First-principles data

formula  symmetry  case  lab value  method  remark  result
hexagonal BN  -  Cl-for-N substitution  -  r²SCAN+rVV10 with HSE06 band edges  the host's gap may be too narrow  trap level Et − Ev (0/-2) 4.94 eV; trap depth Ec − Et (0/-2) 0.58 eV
monoclinic Ga2O3  -  Cl–Li defect pair (Cl(O)–Li(Ga)), global-minimum configuration found for each charge state  -  r2SCAN meta-GGA  not checked against measurements  trap level Et − Ev (0/-1) 0.58 eV; pressure coefficient of ε(0/-1) − EV -6 meV/GPa; pressure derivative of the (0/-1) level depth below the conduction-band minimum 51 meV/GPa
wurtzite CdS  P63mc  As on S's site  -  r²SCAN+rVV10 with HSE06 band edges  may be too deep; this method missed its lab check  trap level Et − Ev (+3/+1) 0.33 eV; trap depth Ec − Et (+3/+1) 1.90 eV
4H-SiC  P63mc  Ti on Si's site, in its lowest form at each charge  SiC (4H, P63mc): defect level below the conduction band 0.16 eV (for Ti, acceptor, cubic site)  DD-r²SCAN  not checked against measurements  trap level Et − Ev (0/-1) 3.17 eV; pressure coefficient of ε(0/-1) − EV 15 meV/GPa; pressure derivative of the (0/-1) level depth below the conduction-band minimum -12 meV/GPa
polar orthorhombic HfO2  Pca2_1  Ru-for-Hf substitution  -  DD-RSH-CAM  less sure for a partly filled d or f shell; the carriers may be the host's own; a charge may not be stable  trap level Et − Ev (+3/+1) 0.85 eV; trap depth Ec − Et (+3/+1) 6.25 eV
Mn_Hf defect in a free-standing 1T-HfS2 monolayer  -  -  -  HSE06 hybrid DFT  such values missed their lab check  trap level Et − Ev (0/-1) 1.00 eV; trap depth Ec − Et (0/-1) 1.18 eV; absolute (0/-1) transition level (vacuum level = 0) -6.06 eV; trap level Et − Ev (-1/-2) 1.69 eV; trap depth Ec − Et (-1/-2) 0.49 eV; absolute (-1/-2) transition level (vacuum level = 0) -5.37 eV
wurtzite GaN  -  interstitial W atom, global-minimum configuration found for each charge state  -  DD-r²SCAN  not checked against measurements  trap level Et − Ev (+4/+3) 1.13 eV; pressure coefficient of ε(+4/+3) − EV -9 meV/GPa; pressure derivative of the (+4/+3) level depth below the conduction-band minimum 46 meV/GPa
corundum (Al2O3)  -  Ga-for-Al substitution, total spin moment of 0 μB in the 0 charge state and 1 μB in the -1 charge state  -  r2SCAN meta-GGA  one charge is never the lowest (negative U); this method missed its lab check  trap level Et − Ev (0/-1) 6.98 eV; trap depth Ec − Et (0/-1) 0.17 eV
N at the Se site of monolayer SnSe in its puckered, phosphorene-type phase (free-standing)  -  -  -  rev-vdW-DF2  a carrier spreads over the cell; one charge is never the lowest in HSE06 (negative U); such values missed their lab check  trap level Et − Ev (+1/0) -0.08 eV; trap depth Ec − Et (+1/0) 1.10 eV; absolute (+1/0) transition level (vacuum level = 0) -4.62 eV; trap level Et − Ev (0/-1) 0.19 eV; trap depth Ec − Et (0/-1) 0.82 eV; absolute (0/-1) transition level (vacuum level = 0) -4.34 eV
interstitial Pt inside the layer in free-standing monolayer 2H-MoS2  -  -  -  dielectric-dependent range-separated hybrid r²SCAN  the same atoms are lower as another defect; such values missed their lab check  trap level Et − Ev (0/-1) 2.43 eV; trap depth Ec − Et (0/-1) 0.32 eV; absolute (0/-1) transition level (vacuum level = 0) -4.23 eV
zinc-blende AlSb  -  Ti-for-Al substitution  -  G0W0@r²SCAN + r²SCAN+rVV10 relaxation energies  spin-orbit coupling matters here, and is left out; less sure for a partly filled d or f shell; not converged with the cell's size; not checked against measurements  trap level Et − Ev (+1/0) 0.71 eV
C  Fd-3m  Nb on C's site, in its lowest form at each charge  -  r2SCAN meta-GGA  -  trap level Et − Ev (+1/0) 1.93 eV; pressure coefficient of ε(+1/0) − EV 4 meV/GPa; pressure derivative of the (+1/0) level depth below the conduction-band minimum 1 meV/GPa